First-principles data

porous low-k organosilicate glass (SiCOH) with two methyl groups per three Si atoms (simulated as Si27C18O45H54), reaction Si-CH3 + H2S → Si-SH + CH4 of one molecule with one Si-CH3 bond, one site picked for a low-lying TS, d(Si–C) = 1.84 Å, attacked Si bound to 3 O + 1 C, leaving C to 3 H + 1 Si, ∠Si–C–X = 111°, 111°, 112° by r²SCAN on r²SCAN+rVV10 geometries (remark: not checked against measurements; the glass is a bond-switching model) -> energy of the pre-reaction complex relative to the gas-phase molecule and the bare glass -0.16 eV
InGaZnO4 with an amorphous structure, reaction In-O + NH3 → In-NH2 + H-O of one molecule with one In-O bond, for one 2.14 Å In–O linkage taken as typical, its attacked In having 6 bonds to O and its outgoing O having 1 to Ga and 2 to In, at 120° and 131° to the linkage by r²SCAN on r²SCAN+rVV10 geometries (remark: not checked against measurements; a learned potential made the glass; other bonds change too; the search is unsure in glasses with a metal) -> energy of the pre-reaction complex relative to the gas-phase molecule and the bare glass 1.99 eV
amorphous TiO2, reaction Ti-O + CH3OH → Ti-OCH3 + H-O of one molecule with one Ti-O bond, at one 2.08 Å bond picked for a low transition state, with the attacked Ti bonded to 5 O, and the leaving O to 2 Ti at an angle of 143° to the bond by r²SCAN on r²SCAN+rVV10 geometries (remark: not checked against measurements; a learned potential made the glass; the search is unsure in glasses with a metal) -> energy of the pre-reaction complex relative to the gas-phase molecule and the bare glass 0.39 eV
amorphous SiOCN network in which 11% of the atoms are hydrogen (simulation cell Si40O40N18C10H14), reaction Si-O + CH3OH → Si-OCH3 + H-O of one molecule with one Si-O bond, single 1.63 Å bond picked for low TS energy, attacked Si 4-fold coordinated by O, leaving O 2-fold coordinated by Si, bond angle at that O 144° by PBE0-D3(BJ) on r²SCAN+rVV10 geometries (remark: not checked against measurements; the glass is a bond-switching model) -> energy of the pre-reaction complex relative to the gas-phase molecule and the bare glass -0.80 eV
GeSe with an amorphous structure, reaction Ge-Se + H2 → Ge-H + H-Se of one molecule with one Ge-Se bond, attack on Ge bonded to 2 Se and 2 Ge at one representative 2.4 Å bond, leaving Se bonded to 2 Ge, 96° bond angle at that Se by r²SCAN+rVV10 (remark: not checked against measurements; a learned potential made the glass) -> energy of the pre-reaction complex relative to the gas-phase molecule and the bare glass 0.06 eV
MgSiO3 with an amorphous structure, reaction Si-O + H2 → Si-H + H-O of one molecule with one Si-O bond, at a representative 1.68 Å Si–O bond, with the attacked Si coordinated by 4 O, and the leaving O by 2 Si and 1 Mg at 90° and 154° to that bond by r²SCAN on r²SCAN+rVV10 geometries (remark: not checked against measurements; a learned potential made the glass; the search is unsure in glasses with a metal) -> energy of the pre-reaction complex relative to the gas-phase molecule and the bare glass 0.03 eV
ZnSnO3 with an amorphous structure, reaction Sn-O + NH3 → Sn-NH2 + H-O of one molecule with one Sn-O bond, for one 2.03 Å Sn–O linkage taken as typical, its attacked Sn having 6 bonds to O and its outgoing O having 1 to Zn and 2 to Sn, at 106° and 128° to the linkage by r²SCAN+rVV10 (remark: not checked against measurements; a learned potential made the glass; other bonds change too; the search is unsure in glasses with a metal; the energy may include a settling of the glass) -> energy of the pre-reaction complex relative to the gas-phase molecule and the bare glass 1.26 eV
Hf2Si2O5N2 with an amorphous structure, reaction Hf-O + H2 → Hf-H + H-O of one molecule with one Hf-O bond, at one 1.96 Å bond picked for a low transition state, with the attacked Hf bonded to 4 O and 2 N, and the leaving O to 1 Si and 1 Hf at an angle of 131° to the bond by r²SCAN+rVV10 (remark: not checked against measurements; a learned potential made the glass; the search is unsure in glasses with a metal) -> energy of the pre-reaction complex relative to the gas-phase molecule and the bare glass 0.25 eV
low-k organosilicate glass (SiCOH) with a 1:3 CH3:Si ratio (Si30C10O55H30 supercell), reaction Si-CH3 + CH3OH → Si-OCH3 + CH4 of one molecule with one Si-CH3 bond, attack on Si bonded to 3 O and 1 C, cleaving one 1.83 Å bond to C that carries 3 H and 1 Si, at 110°, 111° and 112° to that bond, site chosen for low product energy by r²SCAN on r²SCAN+rVV10 geometries (remark: not checked against measurements; the glass is a bond-switching model) -> energy of the pre-reaction complex relative to the gas-phase molecule and the bare glass -0.16 eV
glassy SiO_x at x = 1.5 (Si44O66 structural model), reaction Si-O + NH3 → Si-NH2 + H-O of one molecule with one Si-O bond, single site selected for low ETS, d(Si–O) = 1.63 Å, θ(Si–O–Si) = 157°, attacked Si bonded to 3 O + 1 Si, leaving O to 2 Si by rev-vdW-DF2 on r²SCAN+rVV10 geometries (remark: not checked against measurements; the glass is a bond-switching model) -> energy of the pre-reaction complex relative to the gas-phase molecule and the bare glass -0.28 eV
BPSG with an atomic ratio B:P:Si = 3:2:14 (modeled as Si28B6P4O75), reaction Si-O + HBr → Si-Br + H-O of one molecule with one Si-O bond, one bond selected for low product energy, r = 1.6 Å, CN(attacked Si) = 4 O, CN(leaving O) = 1 B + 1 Si, angle at the leaving atom 140° by PBE0-D3(BJ) on r²SCAN+rVV10 geometries (remark: not checked against measurements; the glass is a bond-switching model) -> energy of the pre-reaction complex relative to the gas-phase molecule and the bare glass -0.30 eV
amorphous LaAlO3, reaction Al-O + H2 → Al-H + H-O of one molecule with one Al-O bond, at one 1.76 Å bond picked as typical, with the attacked Al bonded to 4 O, and the leaving O to 2 Al and 1 La at angles of 113° and 125° to the bond by rev-vdW-DF2 on r²SCAN+rVV10 geometries (remark: not checked against measurements; a learned potential made the glass; other bonds change too; the search is unsure in glasses with a metal) -> energy of the pre-reaction complex relative to the gas-phase molecule and the bare glass 1.01 eV
densified glassy SiO2, reaction Si-O + HCl → Si-Cl + H-O of one molecule with one Si-O bond, single 1.64 Å bond picked for low TS energy, attacked Si 4-fold coordinated by O, leaving O 2-fold coordinated by Si, bond angle at that O 133° by r²SCAN+rVV10 (remark: not checked against measurements; the glass is a bond-switching model) -> energy of the pre-reaction complex relative to the gas-phase molecule and the bare glass 0.00 eV
As2Se3 with an amorphous structure, reaction Se-Se + H2 → Se-H + H-Se of one molecule with one Se-Se bond, one bond chosen as typical (2.36 Å), attacked Se coordinated by 1 Se and 1 As, leaving Se by 1 Se and 1 As, angle to the bond 97° by r²SCAN+rVV10 (remark: not checked against measurements; a learned potential made the glass) -> energy of the pre-reaction complex relative to the gas-phase molecule and the bare glass 0.55 eV
borosilicate glass with four B to 15 Si (modelled as Si30B8O72), reaction Si-O + H2 → Si-H + H-O of one molecule with one Si-O bond, at one 1.62 Å bond picked as typical, with the attacked Si bonded to 4 O, and the leaving O to 2 Si at an angle of 136° to the bond by rev-vdW-DF2 on r²SCAN+rVV10 geometries (remark: not checked against measurements; the glass is a bond-switching model) -> energy of the pre-reaction complex relative to the gas-phase molecule and the bare glass 0.15 eV
GeO2 with an amorphous structure, reaction Ge-O + HCl → Ge-Cl + H-O of one molecule with one Ge-O bond, one representative site, d(Ge–O) = 1.75 Å, ∠Ge–O–Ge = 126°, attacked Ge bound to 4 O, leaving O to 2 Ge by r²SCAN on r²SCAN+rVV10 geometries (remark: not checked against measurements; a learned potential made the glass) -> energy of the pre-reaction complex relative to the gas-phase molecule and the bare glass -0.12 eV
GeS2 with an amorphous structure, reaction S-S + HBr → S-Br + H-S of one molecule with one S-S bond, at one 2.06 Å bond picked for a low transition state, with the attacked S bonded to 1 S and 1 Ge, and the leaving S to 2 S at an angle of 107° to the bond by rev-vdW-DF2 on r²SCAN+rVV10 geometries (remark: not checked against measurements; a learned potential made the glass) -> energy of the pre-reaction complex relative to the gas-phase molecule and the bare glass -0.38 eV
TiSi2O6 with an amorphous structure, reaction Si-O + H2O → Si-OH + H-O of one molecule with one Si-O bond, one representative site, d(Si–O) = 1.61 Å, ∠Si–O–Si = 134°, attacked Si bound to 4 O, leaving O to 2 Si by r²SCAN on r²SCAN+rVV10 geometries (remark: not checked against measurements; a learned potential made the glass; other bonds change too; the search is unsure in glasses with a metal; counted from a lower form of the glass) -> energy of the pre-reaction complex relative to the gas-phase molecule and the bare glass -0.68 eV
Al3O3N with an amorphous structure, reaction Al-N + NH3 → Al-NH2 + H-N of one molecule with one Al-N bond, at one 1.88 Å bond picked for a low transition state and for a low product, with the attacked Al bonded to 4 O and 1 N, and the leaving N to 4 Al at angles of 89°, 109° and 110° to the bond by rev-vdW-DF2 on r²SCAN+rVV10 geometries (remark: not checked against measurements; a learned potential made the glass; other bonds change too; the search is unsure in glasses with a metal) -> energy of the pre-reaction complex relative to the gas-phase molecule and the bare glass 0.68 eV
glassy SiO_x at x = 1.75 (Si40O70 structural model), reaction Si-Si + HBr → Si-Br + H-Si of one molecule with one Si-Si bond, for one 2.35 Å bond taken as typical, between an attacked Si with 3 O and 1 Si nearest neighbours and a leaving Si with 3 O and 1 Si at 106°, 109° and 117° to the bond by r²SCAN on r²SCAN+rVV10 geometries (remark: not checked against measurements; the glass is a bond-switching model) -> energy of the pre-reaction complex relative to the gas-phase molecule and the bare glass 0.17 eV
H-free amorphous silicon oxycarbide with 9 at.% C (Si42C10O64 model), reaction Si-C + H2S → Si-SH + H-C of one molecule with one Si-C bond, for one 1.97 Å bond taken because it yields a low product, the attacked Si being bonded to 3 O and 1 C and the leaving C to 4 Si, with angles of 100°, 110° and 111° to that bond by rev-vdW-DF2 on r²SCAN+rVV10 geometries (remark: not checked against measurements; the glass is a bond-switching model) -> energy of the pre-reaction complex relative to the gas-phase molecule and the bare glass -0.44 eV
hydrogenated amorphous silicon (a-Si:H) containing 10% hydrogen (H12Si108 supercell), reaction Si-Si + CH3OH → Si-OCH3 + H-Si of one molecule with one Si-Si bond, at one 2.45 Å bond picked for a low transition state, with the attacked Si bonded to 1 H and 3 Si, and the leaving Si to 4 Si at angles of 109°, 119° and 122° to the bond by rev-vdW-DF2 on r²SCAN+rVV10 geometries (remark: not checked against measurements; a learned potential made the glass; some cells of the glass have a lower form) -> energy of the pre-reaction complex relative to the gas-phase molecule and the bare glass -0.53 eV
PSG with a 1:8 P:Si atomic ratio (modeled as Si32P4O74), reaction P-O + HBr → P-Br + H-O of one molecule with one P-O bond, at a representative 1.56 Å P–O bond, attacked P coordinated by 4 O, leaving O by 1 P and 1 Si, P–O–Si angle 127° by rev-vdW-DF2 on r²SCAN+rVV10 geometries (remark: not checked against measurements; the glass is a bond-switching model) -> energy of the pre-reaction complex relative to the gas-phase molecule and the bare glass -0.18 eV
Ta2O5 with an amorphous structure, reaction Ta-O + H2S → Ta-SH + H-O of one molecule with one Ta-O bond, one representative site, d(Ta–O) = 2.02 Å, ∠Ta–O–Ta = 167°, attacked Ta bound to 6 O, leaving O to 2 Ta by r²SCAN on r²SCAN+rVV10 geometries (remark: not checked against measurements; a learned potential made the glass; other bonds change too; the search is unsure in glasses with a metal) -> energy of the pre-reaction complex relative to the gas-phase molecule and the bare glass 1.38 eV